Calculations on SrZrO3 with the perovskite structure ((001)-oriented film under +3% biaxial strain, Pnma phase) with r²SCAN+rVV10 (remark: not checked against measurements) yield an average bond length at the Sr sites of 2.727 Å, a min. Sr bond length of 2.555 Å, an effective coordination number of Sr of 8, a maximum Sr displacement from the ideal position of 0.16 Å, an average bond length at the Zr sites of 2.119 Å and a min. Zr bond length of 2.072 Å.

With r²SCAN+rVV10, we obtain for Sr5Ti4O13 in the Ruddlesden-Popper structure ((001) film at 0% biaxial strain, space group Ccce) (remark: not checked against measurements) an average bond length at the Sr sites of 2.712 Å, a min. Sr bond length of 2.474 Å, an effective coordination number of Sr of 10.6, a maximum Sr displacement from the ideal position of 0.02 Å, an average bond length at the Ti sites of 1.951 Å and a min. Ti bond length of 1.945 Å.

With r²SCAN+rVV10, we obtain for SrTiO3 with the perovskite structure ((110) film at -2% biaxial strain, space group Imm2) (remark: not checked against measurements) an average bond length at the Sr sites of 2.702 Å, a min. Sr bond length of 2.565 Å, an effective coordination number of Sr of 11.3, a maximum Sr displacement from the ideal position of 0.02 Å, an average bond length at the Ti sites of 1.938 Å and a min. Ti bond length of 1.920 Å.

With r²SCAN+rVV10, we obtain for Ti-site-substituted SrTiO3 in the perovskite structure (1 Hf per 4 f.u.) ((001) film, +2% epitaxial strain, P1 structure) (remark: not checked against measurements; for one orientation of the dopants) an average bond length at the Sr sites of 2.753 Å, a min. Sr bond length of 2.577 Å, an effective coordination number of Sr of 10.5, a maximum Sr displacement from the ideal position of 0.15 Å, an average bond length at the Hf sites of 2.062 Å and a min. Hf bond length of 2.036 Å.

Calculations on Sr-site-substituted SrTiO3 in the perovskite structure (4 Ca per 8 f.u.) (one quasi-random cell, (001) film at +2% biaxial strain, space group Pm) with r²SCAN+rVV10 (remark: not checked against measurements; for one orientation of the dopants) yield an average bond length at the Sr sites of 2.692 Å, a min. Sr bond length of 2.472 Å, an effective coordination number of Sr of 10.2, a maximum Sr displacement from the ideal position of 0.18 Å, an average bond length at the Ca sites of 2.508 Å and a min. Ca bond length of 2.355 Å.

Calculations on perovskite SrHfO3 with 1 Al for Hf and 1 F for O in 8 formula units (lowest arrangement found, stress-free, space group P1) with r²SCAN+rVV10 (remark: not checked against measurements) yield an average bond length at the Sr sites of 2.708 Å, a min. Sr bond length of 2.481 Å, an effective coordination number of Sr of 8.8, a maximum Sr displacement from the ideal position of 0.15 Å, an average bond length at the Hf sites of 2.068 Å and a min. Hf bond length of 1.969 Å.

Calculations on perovskite-type SrTiO3 in which lanthanum replaces 4 of the strontium atoms and gallium replaces 4 of the titanium atoms in 8 formula units (single stress-free SQS cell, P1) with r²SCAN+rVV10 (remark: not checked against measurements) yield an average bond length at the Sr sites of 2.712 Å, a min. Sr bond length of 2.518 Å, an effective coordination number of Sr of 10.4, a maximum Sr displacement from the ideal position of 0.10 Å, an average bond length at the La sites of 2.643 Å and a min. La bond length of 2.423 Å.

With r²SCAN+rVV10, we obtain for Pb-substituted Ruddlesden-Popper Sr3Ti2O7 (1 Pb on Sr sites per 2 f.u.) (stress-free P1 structure) (remark: not checked against measurements) an average bond length at the Sr sites of 2.699 Å, a min. Sr bond length of 2.490 Å, an effective coordination number of Sr of 10.0, a maximum Sr displacement from the ideal position of 0.05 Å, an average bond length at the Pb sites of 2.607 Å and a min. Pb bond length of 2.433 Å.